Calculated properties

| Compound | Symmetry | Theory | Remark | E_f [eV atom⁻¹] |
|---|---|---|---|---|
| RbKTl2Au4Te4 | C2/m | HSE | doubtful: it includes the strain energy of another functional's geometry | -0.50 |